First-principles data

With MS2, we obtain for trigonal ordered KSe$_{0.75}$S$_{0.25}$ [No. 156] an average electron effective mass of 0.56 m_e.
Calculations on tetragonal F$_8$InLi$_5$ [No. 119] with HISS yield an average electron effective mass of 0.79 m_e.
With r2SCAN+rVV10, we obtain for monoclinic Ag$_3$CuFr$_2$Rb$_2$Te$_4$ [No. 8] an average electron effective mass of 0.11 m_e.
Calculations on orthorhombic Al$_2$NP [No. 26] with HLE17 yield an average electron effective mass of 0.28 m_e.
With TASK, we obtain for trigonal AgCl$_3$Mg [No. 162] an average electron effective mass of 0.72 m_e.
Calculations on rhombohedral MgSe$_3$TeZn$_3$ [No. 160] with mBEEF yield an average electron effective mass of 0.16 m_e.
Calculations on trigonal Ba$_2$MgO$_3$ [No. 164] with PBEsol+D3(BJ) yield an average electron effective mass of 0.52 m_e.
With r2SCAN+D4, we obtain for monoclinic ordered AlSb$_{0.25}$As$_{0.75}$ [No. 4] an average electron effective mass of 0.08 m_e.
Calculations on monoclinic AsNa$_2$S$_4$Sc [No. 10] with DFT (PBEsol) yield an average electron effective mass of 0.28 m_e.
With DFT-LDA, we obtain for orthorhombic FH$_4$K$_5$ [No. 71] an average electron effective mass of 0.61 m_e.
With r2SCAN meta-GGA, we obtain for cubic Cl$_2$Mg$_3$Te$_2$ [No. 199] an average electron effective mass of 0.71 m_e.
Calculations on hexagonal ordered Mo$_{0.5}$W$_{0.5}$Te$_2$ [No. 187] (superlattice period 1 + 1) with r2SCAN+rVV10 yield an average electron effective mass of 0.48 m_e.
With LMBJ, we obtain for tetragonal ordered Sc$_{0.5}$In$_{0.5}$N [No. 129] an average electron effective mass of 0.47 m_e.
With r2SCAN meta-GGA, we obtain for orthorhombic Al$_4$GeO$_{10}$Ti [No. 38] an average electron effective mass of 4.24 m_e.
Calculations on monoclinic C$_2$F$_4$LuSc$_3$ [No. 8] with HSE06+D3(BJ) (remark: doubtful) yield an average electron effective mass of 0.63 m_e.
Calculations on triclinic Ag$_2$AlCdGaS$_8$Zn$_3$ [No. 1] with DFT-LDA yield an average electron effective mass of 0.16 m_e.